DFT results

Q: What does r²SCAN+rVV10 give for a shorted capacitor of wurtzite AlN (0001) between Ru(0001) electrodes (16 cation planes thick, hcp Ru strained to fit the film, abrupt single-domain model) (remark: not checked against measurements; sensitive to the k-mesh)?
A: The out-of-plane electric field in the film (negative if it opposes the polarization) is 0.3 MV/cm.

Task: estimate the PBEsol on r²SCAN+rVV10 geometries result for a shorted capacitor of polar (Pca21) Hf0.5Zr0.5O2 (001) between Mo(110) electrodes (8 cation planes thick, ordered alloy, bcc Mo strained to fit the film, abrupt single-domain model, polarization counted from cubic fluorite, with 1/2 O removed for each outermost cation at its top interface, polarized away from the top interface) (remark: not checked against measurements).
Answer: out-of-plane electric field in the film (negative if it opposes the polarization) 0.6 MV/cm